Within a learned potential, on a structure that it relaxed and DFT didn't, Lu3Pt5 (space group P-62m) (partner: Ag(111)) is found to have a work of adhesion to Ag(111) from a machine-learning potential (structure relaxed with the potential, not with DFT) of 2.46 J m⁻².